DFT results

Formula; System; Theory; Remark; Harmonic wavenumber [cm-1]
a-SiO2 surface at a coverage of 4.1 OH/nm²; "band of the bend of OH bonded to Si (the higher in wavenumber of 2 such; one mode per cell) at the reacting site before the step O-H* + SiMe3Cl → O-SiMe3* + HCl, 1.5 nm² cell"; rev-vdW-DF2; "such values missed their lab check in r2SCAN+rVV10; one small patch, and a learned potential made the glass"; 1077